Computed values

[r2SCAN meta-GGA] cubic aluminum phosphide, Mo substitutional on Al (remark: this charge state isn't settled): distance from the Mo atom to its nearest neighbour, P (charge 0) = 2.42 Å, displacement of the Mo atom from the lattice site (charge 0) = 0.06 Å, distance from the Mo atom to its nearest neighbour, P (charge -1) = 2.35 Å, displacement of the Mo atom from the lattice site (charge -1) = 0.01 Å